Calculated properties

## monoclinic BiSbTe<sub>3</sub> (space group No. 10), Au<sub>Bi</sub>, ordered alloy, Au and Bi chemical potentials of 0 and 0 eV, respectively, referenced to the pure elements
r2SCAN+rVV10 with HSE06 band edges results
remark: an unsure finite-size correction; not checked against measurements
E<sub>f</sub>(q = -2, E<sub>F</sub> = E<sub>VBM</sub>): 1.36 eV
ΔH<sub>f</sub> (E<sub>F</sub> = E<sub>VBM</sub> + E<sub>g</sub>/2): 0.76 eV

## α-germanium selenide, Bi<sub>Ge</sub>, at the chemical-potential limit giving the lowest formation energy, Δμ(Bi) = -0.42 eV, Δμ(Ge) = 0 eV (elemental references)
r2SCAN+rVV10 with HSE06 band edges results
remark: not checked against measurements
E<sub>f</sub>(q = +1, E<sub>F</sub> = E<sub>VBM</sub>): -0.09 eV
E<sub>f</sub>(q = -1, E<sub>F</sub> = E<sub>VBM</sub>): 2.24 eV
E<sub>f</sub>(q = -3, E<sub>F</sub> = E<sub>VBM</sub>): 5.58 eV
ΔH<sub>f</sub> (E<sub>F</sub> = E<sub>VBM</sub> + E<sub>g</sub>/2): 0.59 eV

## MgZn7Se8 (space group F-43m), Gd on Zn's site, an ordered alloy, on the 4b site with 4 Se neighbours at a mean 2.47 Å, with chemical potentials relative to the elements of 0 eV for Gd and 0 eV for Zn
r2SCAN with HSE06 band edges results
remark: the guest's 4f shell is frozen; not checked against measurements
E<sub>f</sub>(q = +1, E<sub>F</sub> = E<sub>VBM</sub>): -3.21 eV
E<sub>f</sub>(q = -1, E<sub>F</sub> = E<sub>VBM</sub>): 2.39 eV
ΔH<sub>f</sub> (E<sub>F</sub> = E<sub>VBM</sub> + E<sub>g</sub>/2): -1.96 eV

## Al8SbAs7 (space group F-43m), C on As's site, an ordered alloy, on the 24g site with 4 Al neighbours at a mean 2.47 Å, in the growth that favours it most, with chemical potentials relative to the elements of 0 eV for C and -0.86 eV for As
r2SCAN with HSE06 band edges results
remark: not checked against measurements
E<sub>f</sub>(q = -1, E<sub>F</sub> = E<sub>VBM</sub>): 2.08 eV
ΔH<sub>f</sub> (E<sub>F</sub> = E<sub>VBM</sub> + E<sub>g</sub>/2): 1.26 eV

## antimonselite (antimony selenide), Mo<sub>i</sub>, chemical potentials referenced to the elemental phases
HSE06 results
remark: a lower state may be missing; an unsure finite-size correction; a hybrid suits this metal reservoir poorly; not checked against measurements
E<sub>f</sub>(q = +6, E<sub>F</sub> = E<sub>VBM</sub>): -2.02 eV

## tetragonal Zn<sub>2</sub>SnO<sub>4</sub> (zinc orthostannate) (space group No. 91), Li<sub>Zn</sub>, Wyckoff site 4a, coordination number 6 with O ligands, mean distance 2.12 Å, optimal growth conditions for this dopant, elemental-referenced chemical potentials -2.93 eV (Li) and -2.18 eV (Zn)
r2SCAN with HSE06 band edges results
remark: not checked against measurements
E<sub>f</sub>(q = +1, E<sub>F</sub> = E<sub>VBM</sub>): 1.61 eV
E<sub>f</sub>(q = -1, E<sub>F</sub> = E<sub>VBM</sub>): 2.69 eV
ΔH<sub>f</sub> (E<sub>F</sub> = E<sub>VBM</sub> + E<sub>g</sub>/2): 1.05 eV

## InAl3As4 (space group P-43m), Ge on In's site, an ordered alloy, with the pure elements as reservoirs
HSE06 results
remark: not converged with the cell's size; a lower state may be missing; not checked against measurements
E<sub>f</sub>(q = 0, E<sub>F</sub> = E<sub>VBM</sub>): 1.59 eV

## stibnite Sb2S3 (space group Pnma), interstitial As, in the growth that favours it most, with chemical potentials relative to the elements of 0 eV for As
r2SCAN+rVV10 with HSE06 band edges results
remark: a lower state may be missing; not checked against measurements
E<sub>f</sub>(q = +4, E<sub>F</sub> = E<sub>VBM</sub>): -1.29 eV
E<sub>f</sub>(q = +3, E<sub>F</sub> = E<sub>VBM</sub>): -1.32 eV
E<sub>f</sub>(q = +2, E<sub>F</sub> = E<sub>VBM</sub>): -0.21 eV
E<sub>f</sub>(q = +1, E<sub>F</sub> = E<sub>VBM</sub>): 0.47 eV
E<sub>f</sub>(q = 0, E<sub>F</sub> = E<sub>VBM</sub>): 1.85 eV
E<sub>f</sub>(q = -1, E<sub>F</sub> = E<sub>VBM</sub>): 2.68 eV